compound	space group	functional	result
PbHg2	P6/mmm, hexagonal	DFT (PBEsol)	bulk modulus 53 GPa
TaSiC2	P3m1, trigonal	DFT-LDA	formation energy 0.1 eV atom⁻¹